compound & symmetry & system & method & remark & result \\
\hline
ordered Mg0.5Zn0.5S & I-42d & +3% uniaxial strain along [110], other dimensions held & HSE06 & - & calculated band gap 3.67 eV \\
Ru2Ni & I4/mmm & - & PBEsol+DMFT & - & largest lasting moment of a d shell in the paramagnet 0.158 μB; largest instantaneous moment of a d shell 1.587 μB; mass enhancement of the quasiparticles 1.417 \\
Ti2PtN & R-3m & on the lattice of Ti2RhN & HSE06 & - & density of states within about 0.2 eV of the Fermi level 0.392 states/eV per atom; mean Fermi velocity 4.992 10⁵ m/s \\
PtAu2 & C2/m & +2.4% uniaxial strain along [100], other dimensions held & CHGNet 0.3.0 (machine-learned potential) & without LO-TO splitting & highest zone-center phonon 99 cm-1 \\
ordered CdSe0.6Te0.4 & Imm2 & +1.6% biaxial strain in the (010) plane, other dimensions held & PET-OMAD-S+D3(BJ) (machine-learned potential) & - & energy relative to the unstrained cell 5.123 meV/atom; mean in-plane stress, positive in tension 1.684 GPa \\
La2Al2SeS3 & Pm & - & HISS & - & transverse speed of sound in a polycrystal 3.058 km/s; elastic Debye temperature 356.3 K \\
SrHfNiAs2 & I-4m2 & - & HSE06 & - & calculated smallest direct gap 0.724 eV \\
YSc2Rh3Ni6 & C2/m & - & r2SCAN+rVV10 & - & formation energy -0.41 eV/atom \\
MgScNO & P4/mmm & - & LDA & - & volume 10.1 Å³/atom \\
V2Ru3In & P4/mmm & - & r²SCAN & - & volume 14.5 Å³/atom \\
SrNiSi2 & R3m & - & r²SCAN & - & resistivity times mean free path, ρλ (in the basal plane) 19.91 10⁻¹⁶ Ω m²; resistivity times mean free path, ρλ (along c) 59.28 10⁻¹⁶ Ω m² \\
Cd4STe3 & R3m & - & PBEsol & doubtful & lattice thermal conductivity along the c axis at 300 K 3.027 W/(m K) \\